First-principles data

When aluminum at the silicon position complexed with aluminum at the silicon position in alpha-quartz silicon dioxide (#154) (charge -1, spin 1/2, about C1 symmetry, nucleus: O with 1 Si at 1.58 Å and 1 Al at 1.70 Å, 2.73 Å from the atom with the most spin) is calculated with r²SCAN on HSE06 geometries, the CQ(¹⁷O) is -3.15 MHz and the net spin within the atom's Voronoi cell is 0.069 electrons.
We ran DD-PBE0 on HSE06 geometries on scandium at the hafnium position in monoclinic hafnium dioxide (#14) (charge 0, spin 1/2, about C1 symmetry, nucleus: O with 3 Hf at 2.04 to 2.19 Å, 2.7 Å from the atom with the most spin) (remark: a lower, rearranged state exists; the sign means little, as η is near 1) and found that its CQ(¹⁷O) is -1.52 MHz.